Simulation summary

According to r²SCAN, ordered Ge0.75Si0.25 (No. 156) ((0001) biaxial strain, ε = +0.75%) has a volume of 22.3 Å³ per atom.
According to LDA, Ge5Si (No. 44) (-3% strain along [100], no Poisson relaxation) has a lowest optical phonon at the zone centre (negative if imaginary) of 79.79 cm⁻¹.
At the rev-vdW-DF2 level, LiInHf2O6 (lithium indium hafnium oxide) (No. 25) (12 GPa) shows a hole mass (harmonic mean over directions) of 1.796 m_e.
According to GGA-PBE, cubic tin monophosphide has a mean Fermi velocity of 13.48 10⁵ m/s, a shear modulus (Hill average) of 42.72 GPa, a Young's modulus (Hill average) of 107.0 GPa, an elastic constant C11 of 159.7 GPa, an elastic constant C12 of 28.44 GPa and an elastic constant C44 of 31.83 GPa.
At the PET-OMAD-S (machine-learned potential) level, ZrTaC2 (Pmm2) shows a volume of 12.2 Å³ per atom.
According to HSE06@PBE, Ba3Ga3Si2TaO14 (P321) has a calculated band gap of 5.77 eV.
At the GGA-PBEsol level, Pb2LuAsO6 (No. 123) shows a formation energy of -1.64 eV per atom.
At the GGA-PBE level, In4Ga3PAs6 (R3m) (-1.5% uniaxial strain along [0001], other dimensions held) shows an energy relative to the unstrained cell of 2.155 meV/atom and a uniaxial stress, positive in tension of -1.679 GPa.
At the LDA level, intermetallic CrRh3 (No. 221) shows a net magnetic moment of 0.26 μB per atom.
At the LDA level, Co (Fm-3m) shows an elastic Debye temperature of 548.6 K. As measured, Co (Fm-3m) has a Debye temperature of 410 K (cubic).
According to r²SCAN, InAl3P2As2 (Pmm2) (at 1.5 GPa) has a lattice constant a of 3.980 Å, a lattice constant b of 3.993 Å, a lattice constant c of 11.30 Å, a density of 3.768 g/cm³, a mean distance to the nearest neighbour of 2.412 Å and a shortest distance from Al to its first shell of neighbours of 2.372 Å.
According to LDA, intermetallic NbCoCu (No. 74) ((001) biaxial strain, ε = +1.6%) has a density of states within about 0.2 eV of the Fermi level of 1.345 states/eV per atom and a largest spin moment on one atom of 0.000 μB.